Calculations on GaAlN2 [P3m1] with Slack's formula on r2SCAN's elastic constants yield a lattice thermal conductivity at 300 K from the Slack model of 56.0 W/(m K).